Calculated properties

hybrid DFT (HSE06) predicts that PbLa2Ti4O12 [Amm2] (remark: without LO-TO splitting) has a highest phonon wavenumber at q = 0 (without LO–TO splitting) of 849 cm-1.
DFT (r2SCAN) gives disodium disilicate [P21/c, #14] (remark: without LO-TO splitting) a highest phonon wavenumber at q = 0 (without LO–TO splitting) of 1162 cm-1.
r2SCAN+U gives FeAlV2O8 [P-1, #2] (remark: without LO-TO splitting) a highest phonon wavenumber at q = 0 (without LO–TO splitting) of 950 cm-1.
DFT (r2SCAN) gives BaSrScTaO6 [I-4] (remark: without LO-TO splitting) a highest phonon wavenumber at q = 0 (without LO–TO splitting) of 828 cm-1.
r2SCANh gives BaTi(CN2)F4 [C2/m, #12] (remark: without LO-TO splitting) a highest phonon wavenumber at q = 0 (without LO–TO splitting) of 2095 cm-1.
DFT (r2SCAN) gives Hf2(CN2)F6 [P4/mbm, #127] (remark: without LO-TO splitting) a highest phonon wavenumber at q = 0 (without LO–TO splitting) of 2252 cm-1.
r2SCAN+U predicts that Na14Cu7Ti5Sn2O28 [P-1, #2] (remark: without LO-TO splitting) has a highest phonon wavenumber at q = 0 (without LO–TO splitting) of 660 cm-1.
HSEsol gives LiThAgAs2 [P3m1, #156] (remark: without LO-TO splitting) a highest phonon wavenumber at q = 0 (without LO–TO splitting) of 355 cm-1.
r2SCANh gives cadmium metatantalate [R3, #146] (remark: without LO-TO splitting) a highest phonon wavenumber at q = 0 (without LO–TO splitting) of 960 cm-1.
r2SCAN+D4 predicts that BiAsO3 [P-1, #2] (remark: without LO-TO splitting) has a highest phonon wavenumber at q = 0 (without LO–TO splitting) of 745 cm-1.
r2SCAN+U gives TiV2O6 [C2/m, #12] (remark: without LO-TO splitting) a highest phonon wavenumber at q = 0 (without LO–TO splitting) of 899 cm-1.
r2SCANh predicts that BaSrW2O2N4 [Pc] (remark: without LO-TO splitting) has a highest phonon wavenumber at q = 0 (without LO–TO splitting) of 1046 cm-1.
HSEsol predicts that trirutile Ta2VO6 (remark: without LO-TO splitting) has a highest phonon wavenumber at q = 0 (without LO–TO splitting) of 880 cm-1.
r2SCANh predicts that monocalcium gallate [Pna21, #33] (remark: without LO-TO splitting) has a highest phonon wavenumber at q = 0 (without LO–TO splitting) of 779 cm-1.
hybrid DFT (HSE06) predicts that MoB2O6 [C2, #5] (remark: without LO-TO splitting) has a highest phonon wavenumber at q = 0 (without LO–TO splitting) of 1394 cm-1.
r2SCAN+U gives LiCr(TeO3)2 [P3, #143] (remark: without LO-TO splitting) a highest phonon wavenumber at q = 0 (without LO–TO splitting) of 847 cm-1.